Simulation summary

Ca-Y-Au compound Ca2YAu3 (space group No. 12) by r2SCAN+SOC => density of states within about 0.4 eV of the Fermi level 0.535 states/eV per atom